Simulation summary

[B2GP-PLYP-D3(BJ)//ωB97X-D3(BJ)] gas-phase EI fragmentation pathway Ge(SiH3)2 + e⁻ → [Ge(SiH3)]⁺ + SiH3 + 2e⁻ (remark: not checked against measurements): thermochemical threshold energy at 0 K = 9.97 eV
[r²SCAN-D4//ωB97X-D3(BJ)] gas-phase dissociative ionization e⁻ + V(O)Me2 → V(O)Me + CH3⁺ + 2 e⁻ (remark: not checked against measurements): thermochemical threshold energy at 0 K = 12.73 eV
[ωB97M-V//ωB97X-D3(BJ)] gas-phase dissociative electron attachment e⁻ + SnCl2(OMe) → SnCl2⁻ + OCH3 (remark: not checked against measurements): thermochemical threshold energy at 0 K = -0.34 eV
[ωB97M-V//ωB97X-D3(BJ)] gas-phase dissociative electron attachment e⁻ + BH2Ph → BHPh + H⁻ (remark: not checked against measurements): thermochemical threshold energy at 0 K = 3.80 eV
[r²SCAN-D4//ωB97X-D3(BJ)] gas-phase DEA reaction ZrOBr2 + e⁻ → ZrOBr + Br⁻ (remark: not checked against measurements): thermochemical threshold energy at 0 K = 1.07 eV
[CCSD(T)//ωB97X-D3(BJ)] the gas-phase dissociative ionization e⁻ + MoF2(NH2) → MoF2 + NH2⁺ + 2 e⁻ (remark: not checked against measurements): thermochemical threshold energy at 0 K = 14.90 eV
[CCSD(T)//ωB97X-D3(BJ)] the gas-phase dissociative ionization e⁻ + Si(nPr)F2 → Si(nPr)F⁺ + F + 2 e⁻ (remark: not checked against measurements): thermochemical threshold energy at 0 K = 13.57 eV
[PBE0-D3(BJ)//ωB97X-D3(BJ)] gas-phase EI fragmentation pathway SiFI3 + e⁻ → SiFI2 + I⁺ + 2e⁻ (remark: not checked against measurements): thermochemical threshold energy at 0 K = 13.32 eV
[PBE0-D3(BJ)//ωB97X-D3(BJ)] gas-phase ion-pair formation e⁻ + B(OiPr)3 → B(OiPr)2⁺ + OiPr⁻ + e⁻ (remark: not checked against measurements): thermochemical threshold energy at 0 K = 9.52 eV
[ωB97M-V//ωB97X-D3(BJ)] dissociative attachment process e + MoO2 → O + MoO⁻ in the gas phase (remark: not checked against measurements; a ground state's spin is unsure): thermochemical threshold energy at 0 K = 5.07 eV
[ωB97M-V//ωB97X-D3(BJ)] process e⁻ + InH2(NH3) → InH(NH3)⁻ + H (DEA, gas phase, product anion as loosely associated fragments) (remark: not checked against measurements): thermochemical threshold energy at 0 K = 1.62 eV
[PBE0-D3(BJ)//ωB97X-D3(BJ)] gas-phase dissociative ionization e⁻ + NiCl2(OMe2) → NiCl(OMe2)⁺ + Cl + 2 e⁻ (remark: not checked against measurements): thermochemical threshold energy at 0 K = 10.92 eV
[r²SCAN-D4//ωB97X-D3(BJ)] the gas-phase dissociative electron attachment e⁻ + C6H5Cl → Ph⁻ + Cl, parent molecule: chlorobenzene (remark: not checked against measurements): thermochemical threshold energy at 0 K = 3.16 eV
[B2GP-PLYP-D3(BJ)//ωB97X-D3(BJ)] the gas-phase dissociative ionization e⁻ + GeF3Br → GeF3⁺ + Br + 2 e⁻ (remark: not checked against measurements): thermochemical threshold energy at 0 K = 13.48 eV
[ωB97M-V//ωB97X-D3(BJ)] gas-phase dissociative electron attachment e⁻ + InH2Et → InH2 + C2H5⁻ (remark: not checked against measurements): thermochemical threshold energy at 0 K = 2.75 eV
[B2GP-PLYP-D3(BJ)//ωB97X-D3(BJ)] gas-phase DEA reaction SeOF3 + e⁻ → SeF3 + O⁻ (remark: not checked against measurements): thermochemical threshold energy at 0 K = 1.19 eV
[ωB97M-V//ωB97X-D3(BJ)] dissociative attachment process e + RuOF2 → O + RuF2⁻ in the gas phase (remark: not checked against measurements): thermochemical threshold energy at 0 K = 1.98 eV
[B2GP-PLYP-D3(BJ)//ωB97X-D3(BJ)] the gas-phase ion-pair formation e⁻ + MoF3Cl → MoF3⁺ + Cl⁻ + e⁻ (remark: not checked against measurements): thermochemical threshold energy at 0 K = 9.29 eV
[ωB97M-V//ωB97X-D3(BJ)] reaction SiCl2(AsH3)(g) + e⁻ → SiCl2⁻(g) + AsH3(g) (remark: not checked against measurements): thermochemical threshold energy at 0 K = -0.93 eV
[ωB97M-V//ωB97X-D3(BJ)] gas-phase DEA pathway from CH3OO to the fragment anion CH3⁻ and its neutral counterpart O2, parent molecule: methylperoxyl radical (remark: not checked against measurements): thermochemical threshold energy at 0 K = 1.30 eV
[PBE0-D3(BJ)//ωB97X-D3(BJ)] gas-phase dissociative ionization e⁻ + In(C5Me5)Me2 → In(C5Me5)Me + CH3⁺ + 2 e⁻ (remark: not checked against measurements): thermochemical threshold energy at 0 K = 12.34 eV
[ωB97M-V//ωB97X-D3(BJ)] gas-phase dissociative ionization e⁻ + SiH(OMe)3 → SiH(OMe)2 + OCH3⁺ (rearranged) + 2 e⁻ (remark: not checked against measurements): thermochemical threshold energy at 0 K = 12.39 eV
[ωB97M-V//ωB97X-D3(BJ)] gas-phase EI fragmentation pathway TaF5 + e⁻ → TaF4 + F⁺ + 2e⁻ (remark: not checked against measurements): thermochemical threshold energy at 0 K = 23.40 eV
[ωB97M-V//ωB97X-D3(BJ)] gas-phase dissociative electron attachment e⁻ + NHiPr → iPr + NH⁻, parent molecule: isopropylaminyl radical (remark: not checked against measurements): thermochemical threshold energy at 0 K = 3.01 eV